Within r2SCAN+rVV10, the reaction O-H* + BuCCH → O-(BuCCH·H)* (BuCCH = 1-hexyne) on a-SiO2 (4.1 OH/nm²) (1.45 nm² of surface per supercell) (remark: one patch of a glass that a learned potential made; the slab has a lower form) is found to have a d_TS(H–C) of the bond formed in the reaction of 1.16 Å, a d_TS(C–O) of the bond formed in the reaction of 2.35 Å, a d_TS(O–H) of the bond cleaved in the reaction of 1.58 Å, a lower bound for the imaginary normal-mode frequency of the first-order saddle point of 270 cm^-1 and a ΔE_ZPE of the transition state with respect to the isolated reactants of -0.09 eV.
Within r2SCAN+rVV10, the reaction O-H* + Hf(MeCp)2Me(OMe) → O-Hf(MeCp)2(OMe)* + CH4 (Hf(MeCp)2Me(OMe) = methoxo(methyl)bis(methylcyclopentadienyl)hafnium) on a-TiO2 (4.1 OH/nm²) (1.46 nm² of surface per supercell) (remark: one patch of a glass that a learned potential made) is found to have a d_TS(H–C) of the bond formed in the reaction of 1.49 Å, a d_TS(Hf–O) of the bond formed in the reaction of 2.23 Å, a d_TS(O–H) of the bond cleaved in the reaction of 1.10 Å, a d_TS(Hf–C) of the bond cleaved in the reaction of 2.51 Å and a lower bound for the imaginary normal-mode frequency of the first-order saddle point of 699 cm^-1.
The reaction O-H* + AlMe2(OiPr) → O-AlMe(OiPr)* + CH4 (AlMe2(OiPr) = isopropoxodimethylaluminium) on amorphous Al2O3 with 7.2 OH per nm² (1.11 nm² cell) was studied in r2SCAN+rVV10 (remark: one patch of a glass that a learned potential made; the slab has a lower form), where its d_TS(H–C) of the bond formed in the reaction equals 1.40 Å, its d_TS(Al–O) of the bond formed in the reaction equals 1.77 Å, its d_TS(O–H) of the bond cleaved in the reaction equals 1.21 Å, its d_TS(Al–C) of the bond cleaved in the reaction equals 2.12 Å and its lower bound for the imaginary normal-mode frequency of the first-order saddle point equals 849 cm^-1.
The reaction O-H* + GaEt3 → O-GaEt2* + C2H6 (first ligand exchange) on hydroxylated monoclinic HfO2(-111), with 2.3 terminal OH and 2.3 bridging OH per nm² (1.31 nm² cell) was studied in r2SCAN+rVV10 (remark: other bonds change too), where its d(H–C) at the TS (bond formed) equals 1.44 Å, its d(Ga–O) at the TS (bond formed) equals 1.92 Å, its TS bond length of the O–H bond that is cleaved equals 1.22 Å, its TS bond length of the Ga–C bond that is cleaved equals 2.23 Å and its lower bound on the size of the imaginary frequency along the reaction coordinate at the TS equals 1000 cm^-1.
The reaction H2(g) + C2H5* → H* + C2H6(g) (exchange with a surface group; the molecule's H atom bonds to the surface group's C atom, and the rest of the molecule stays on the surface) at a surface Ga atom on (0001) surface of GaN, hydrogen-terminated away from the reaction site (H on 3 of every 4 surface atoms, including a neighbouring Ga, 1.05 nm² slab cell) was studied in r2SCAN+rVV10, where its d(H–C) at the TS (bond formed) equals 1.55 Å, its d(H–H) at the TS (bond cleaved) equals 0.95 Å, its TS bond length of the Ga–C bond that is cleaved equals 2.14 Å and its lower bound on the size of the imaginary frequency along the reaction coordinate at the TS equals 801 cm^-1.
The reaction O-H* + AlMe3 → O-AlMe2* + CH4 (first ligand exchange) on a-Ta2O5 with 4.7 OH/nm² (slab model with a 1.27 nm² lateral cell) was studied in r2SCAN+rVV10 (remark: one patch of a glass that a learned potential made), where its d(H–C) at the TS (bond formed) equals 1.46 Å, its d(Al–O) at the TS (bond formed) equals 1.84 Å, its TS bond length of the O–H bond that is cleaved equals 1.17 Å, its TS bond length of the Al–C bond that is cleaved equals 2.14 Å and its lower bound on the size of the imaginary frequency along the reaction coordinate at the TS equals 796 cm^-1.
Within r2SCAN+rVV10, the reaction Si-H* + AlMe3 → Si-AlMe2* + CH4 (ligand exchange on a hydrogen-ended surface) on silicon (100)-(2×1) surface, dimer dangling bonds each saturated by one H (slab model with a 1.18 nm² lateral cell) is found to have a d(H–C) at the TS (bond formed) of 1.55 Å, a d(Al–Si) at the TS (bond formed) of 2.69 Å, a TS bond length of the Si–H bond that is cleaved of 1.85 Å, a TS bond length of the Al–C bond that is cleaved of 2.12 Å and a lower bound on the size of the imaginary frequency along the reaction coordinate at the TS of 1098 cm^-1.
The reaction O-H* + GaEt3 → O-GaEt2* + C2H6 (first ligand exchange) on hydroxylated beta-Ga2O3 (010) surface with 5.8 terminal and 5.8 bridging OH groups per square nanometre (slab model with a 1.37 nm² lateral cell) was studied in r2SCAN+rVV10, where its d(H–C) at the TS (bond formed) equals 1.40 Å, its d(Ga–O) at the TS (bond formed) equals 2.99 Å, its TS bond length of the O–H bond that is cleaved equals 1.27 Å, its TS bond length of the Ga–C bond that is cleaved equals 2.19 Å and its lower bound on the size of the imaginary frequency along the reaction coordinate at the TS equals 1126 cm^-1.
Within r2SCAN+rVV10, the reaction SiH3* → SiH2* + H* (decomposition of an adsorbed fragment; the group's H moves to a surface C atom that is two bonds from its site) at two neighbouring atoms of a step's edge (C-SiH3 and bare C) on stepped 4H-SiC(0001) surface with bilayer steps, H-terminated except at the reaction site (slab model with a 2.62 nm² lateral cell) is found to have a d(H–C) at the TS (bond formed) of 1.58 Å, a TS bond length of the Si–H bond that is cleaved of 1.75 Å and a lower bound on the size of the imaginary frequency along the reaction coordinate at the TS of 1490 cm^-1.
Within r2SCAN+rVV10, the reaction O-H* + Ru(EtCp)2 → O-Ru(EtCp)* + EtCpH (Ru(EtCp)2 = bis(ethylcyclopentadienyl)ruthenium) on β-Si3N4(0001) with 6.0 OH and 6.0 NH per nm² (1.50 nm² cell) (remark: the slab has a lower form) is found to have a d_TS(H–C) of the bond formed in the reaction of 1.11 Å, a d_TS(Ru–O) of the bond formed in the reaction of 3.04 Å, a d_TS(O–H) of the bond cleaved in the reaction of 2.07 Å, a Ru-C interatomic distance at the TS geometry (min. of 5 bonds broken in the reaction) of 2.18 Å, a longest ruthenium–carbon distance in the transition state among the 5 such bonds broken in the reaction of 2.48 Å and a lower bound for the imaginary normal-mode frequency of the first-order saddle point of 93 cm^-1.
The reaction O-H* + ZnEt2 → O-ZnEt* + C2H6 (first ligand exchange) on amorphous InGaZnO4 with 6.9 OH per nm² (1.16 nm² cell) was studied in r2SCAN+rVV10 (remark: one patch of a glass that a learned potential made), where its d(H–C) at the TS (bond formed) equals 1.36 Å, its d(Zn–O) at the TS (bond formed) equals 2.96 Å, its TS bond length of the O–H bond that is cleaved equals 1.30 Å, its TS bond length of the Zn–C bond that is cleaved equals 2.13 Å and its lower bound on the size of the imaginary frequency along the reaction coordinate at the TS equals 1098 cm^-1.
The reaction N-H* + N-AlMe2* → (N)2AlMe* + CH4 (later ligand exchange; following N-H* + AlMe3 → N-AlMe2* + CH4; the grafted Al is bonded to one N and one NH2 of the surface) on AlN(10-10), outermost Al atoms each bonded to one NH2, outermost N atoms each bonded to one H (slab model with a 0.93 nm² lateral cell) was studied in r2SCAN+rVV10, where its d(H–C) at the TS (bond formed) equals 1.36 Å, its TS bond length of the N–H bond that is cleaved equals 1.39 Å, its TS bond length of the Al–C bond that is cleaved equals 2.24 Å and its lower bound on the size of the imaginary frequency along the reaction coordinate at the TS equals 1210 cm^-1.
The reaction O-H* + Ru(EtCp)2 → O-Ru(EtCp)* + EtCpH (Ru(EtCp)2 = bis(ethylcyclopentadienyl)ruthenium) on hydroxylated m-ZrO2(-111), bridging OH coverage 4.5 nm⁻² (1.33 nm² of surface per supercell) was studied in r2SCAN+rVV10, where its d_TS(H–C) of the bond formed in the reaction equals 1.14 Å, its d_TS(Ru–O) of the bond formed in the reaction equals 2.92 Å, its d_TS(O–H) of the bond cleaved in the reaction equals 1.77 Å, its Ru-C interatomic distance at the TS geometry (min. of 5 bonds broken in the reaction) equals 2.19 Å, its longest ruthenium–carbon distance in the transition state among the 5 such bonds broken in the reaction equals 2.39 Å and its lower bound for the imaginary normal-mode frequency of the first-order saddle point equals 166 cm^-1.